Calculated properties

According to PET-OMAD-S (machine-learned potential), neutral interstitial nitrogen in alpha-Hf (36-site supercell, all Δμ = 0 relative to the elemental phases) has an energy of formation of -4.1 eV.